Computed values

compound & system & theory & remark & result \\
\hline
Ni substituting for one Cu atom at a depth of 1.8 Å in Cu(100) & - & RPBE on rescaled rev-vdW-DF2 geometries & the same calculation in rev-vdW-DF2 missed its lab check on pure metals & substitution energy (Ni taken from ferromagnetic solid Ni, Cu returned to solid Cu) -0.01 eV; segregation energy (from the like site 5.4 Å deep, negative if this site is favored) -0.01 eV \\
I in place of one Mo atom 5.0 Å below the Si-terminated tetragonal MoSi2(112) surface & - & BEEF-vdW on rescaled rev-vdW-DF2 geometries & the same calculation in rev-vdW-DF2 missed its lab check on pure metals; metastable, as a structure with a displaced host atom lies lower & substitution energy (I taken from gaseous HI minus ½ H2, Mo returned to solid Mo) 7.90 eV \\
single substitutional Cu impurity in the surface plane of Al(111) & - & BEEF-vdW on rescaled rev-vdW-DF2 geometries & the same calculation in rev-vdW-DF2 missed its lab check on pure metals & substitution energy (Cu taken from solid Cu, Al returned to solid Al) -0.10 eV; segregation energy (from the like site 4.7 Å deep, negative if this site is favored) 0.00 eV \\
one Sn atom filling a single Si vacancy in the top atomic layer of the Si-terminated (110) facet of Mo$_3$Si & - & RPBE on rescaled rev-vdW-DF2 geometries & the same calculation in rev-vdW-DF2 missed its lab check on pure metals & substitution energy (Sn taken from solid α-Sn, Si returned to solid Si) 0.25 eV; segregation energy (from the like site 3.2 Å deep, negative if this site is favored) -1.58 eV \\
Ge in place of one Zr atom 4.6 Å below the Si-terminated ZrSi2(021) surface & axes c < a < b & RPBE on rescaled rev-vdW-DF2 geometries & the same calculation in rev-vdW-DF2 missed its lab check on pure metals; metastable, as a structure with a displaced host atom lies lower & substitution energy (Ge taken from solid Ge, Zr returned to solid Zr) 4.43 eV \\
Ru in place of one Ni atom 3.3 Å below the Ni/Si-terminated NiSi(010) surface & axes b < a < c & BEEF-vdW on rescaled rev-vdW-DF2 geometries & the same calculation in rev-vdW-DF2 missed its lab check on pure metals & substitution energy (Ru taken from solid Ru, Ni returned to ferromagnetic solid Ni) 0.01 eV; segregation energy (from the like site 5.0 Å deep, negative if this site is favored) -0.02 eV \\
Sc-terminated ScSi(010) slab with Ru substituted at one Sc site 4.8 Å below the surface & axes c < a < b & rev-vdW-DF2 & this method missed its lab check on pure metals; run without spin, though it may be magnetic & substitution energy (Ru taken from solid Ru, Sc returned to solid Sc) 1.77 eV \\
tungsten in place of an titanium atom in amorphous Ti$_{47}$N$_{33}$O$_{20}$ & mean value over the sites sampled & RPBE on r²SCAN geometries & not checked against measurements; a learned potential made the glass & substitution energy (against bulk W and bulk Ti) 2.76 eV \\